Simulation summary

DFT-PBE predicts that hexagonal Nd8CoGa3 [P63mc, No. 186] has a lattice parameter a of 10.44 Å and a unit-cell parameter c of 7.090 Å.

DFT-PBEsol gives orthorhombic AuGa3 [Amm2, No. 38] (biaxially strained by +3% in the (001) plane) a lattice parameter a of 6.163 Å, a b of 2.951 Å, a unit-cell parameter c of 7.944 Å, a ρ of 9.337 g/cc, a mean distance to the closest neighbouring atom of 2.667 Å and a shortest Ga–neighbor distance in the first coordination shell of 2.661 Å.

DFT-PBEsol gives Mg2SnSiN4 [I-4] a lattice parameter a of 4.715 Å, a unit-cell parameter c of 8.805 Å, a ρ of 4.266 g/cc and a mean distance to the closest neighbouring atom of 1.885 Å.

DFT-PBE gives trigonal TaNbC [P3m1, No. 156] (+2.4% [1-100] uniaxial strain) a lattice parameter a of 3.179 Å, a unit-cell parameter c of 24.78 Å, a ρ of 11.12 g/cc, a mean distance to the closest neighbouring atom of 2.193 Å, a shortest Nb–neighbor distance in the first coordination shell of 2.192 Å and a longest Nb bond length in the first coordination shell of 2.230 Å.

r2SCAN+D3(BJ) predicts that trigonal TiReSe3Te [P3m1, No. 156] (pressurized to 6 GPa) has a lattice parameter a of 3.411 Å, a unit-cell parameter c of 12.15 Å, a ρ of 8.122 g/cc, a mean distance to the closest neighbouring atom of 2.535 Å and an average of the 6 shortest interatomic distances from the Ti site of 2.607 Å.

DFT-PBEsol gives monoclinic K2TaNbO6 [Pm, No. 6] a lattice parameter a of 4.004 Å, a b of 3.979 Å, a unit-cell parameter c of 7.986 Å, a ρ of 5.848 g/cc, a mean distance to the closest neighbouring atom of 2.108 Å and a β (conventional cell) of 90.05 degrees.

DFT-PBE gives monoclinic MgHg3Ge2Se8 [C2, No. 5] (biaxially strained by +1.6% in the (001) plane) a lattice parameter a of 8.360 Å, a b of 11.73 Å, a unit-cell parameter c of 8.180 Å, a ρ of 5.811 g/cc, a mean distance to the closest neighbouring atom of 2.497 Å and a shortest Mg–neighbor distance in the first coordination shell of 2.632 Å.

r2SCAN+D3(BJ) gives In2SeS [Pm] a lattice parameter a of 6.826 Å, a b of 3.945 Å, a unit-cell parameter c of 16.72 Å, a ρ of 5.027 g/cc, a mean distance to the closest neighbouring atom of 2.555 Å and a β (conventional cell) of 90.53 degrees.

DFT-PBE gives TiTaRuCo [P4mm] (+2% biaxial strain in the (110) plane) a lattice parameter a of 3.082 Å, a unit-cell parameter c of 6.301 Å, a ρ of 10.79 g/cc, a mean distance to the closest neighbouring atom of 2.629 Å, a shortest Ta–neighbor distance in the first coordination shell of 2.661 Å and a longest Ta bond length in the first coordination shell of 3.230 Å.

DFT-PBE gives rhombohedral CdHgSeTe [R3m, No. 160] (pressurized to 2 GPa) a lattice parameter a of 4.481 Å, a unit-cell parameter c of 21.91 Å, a ρ of 6.795 g/cc, a mean distance to the closest neighbouring atom of 2.707 Å, a shortest Se–neighbor distance in the first coordination shell of 2.671 Å and a longest Se bond length in the first coordination shell of 2.693 Å.

DFT-r2SCAN predicts that trigonal YAl5N6 [P-3m1, No. 164] (pressurized to 8 GPa) has a lattice parameter a of 2.932 Å, a unit-cell parameter c of 14.43 Å, a ρ of 4.757 g/cc, a mean distance to the closest neighbouring atom of 2.055 Å, a shortest N–neighbor distance in the first coordination shell of 2.020 Å and a longest N bond length in the first coordination shell of 2.278 Å.

rev-vdW-DF2 predicts that rhombohedral ZnSnO3 [R3m, No. 160] (biaxially strained by -1.2% in the (0001) plane) has a lattice parameter a of 3.374 Å, a unit-cell parameter c of 18.36 Å, a ρ of 6.389 g/cc, a mean distance to the closest neighbouring atom of 2.046 Å, a shortest O–neighbor distance in the first coordination shell of 1.993 Å and a longest O bond length in the first coordination shell of 2.231 Å.

DFT (LDA) gives tetragonal Tl2PbSnBr6 [P4/m, No. 83] (pressurized to 4 GPa) a lattice parameter a of 7.413 Å, a unit-cell parameter c of 5.577 Å, a ρ of 6.579 g/cc, a mean distance to the closest neighbouring atom of 2.866 Å and an average of the 8 shortest interatomic distances from the Tl site of 3.476 Å.

DFT-PBE predicts that orthorhombic HfZr [Cmmm, No. 65] has a lattice parameter a of 3.204 Å, a b of 5.306 Å, a unit-cell parameter c of 5.322 Å, a ρ of 9.900 g/cc, a mean distance to the closest neighbouring atom of 3.099 Å and a shortest Hf–neighbor distance in the first coordination shell of 3.099 Å.

DFT-PBE predicts that monoclinic V2TaTiC4 [P2/c, No. 13] (biaxially strained by +1.5% in the (100) plane) has a lattice parameter a of 5.206 Å, a b of 6.165 Å, a unit-cell parameter c of 5.332 Å, a ρ of 7.817 g/cc, a mean distance to the closest neighbouring atom of 2.124 Å and a shortest V–neighbor distance in the first coordination shell of 2.096 Å.

DFT-PBEsol predicts that orthorhombic Na3SbAs2Cl2 [Fmm2, No. 42] (pressurized to 3 GPa) has a lattice parameter a of 8.992 Å, a b of 11.53 Å, a unit-cell parameter c of 6.645 Å, a ρ of 3.968 g/cc and a mean distance to the closest neighbouring atom of 2.747 Å.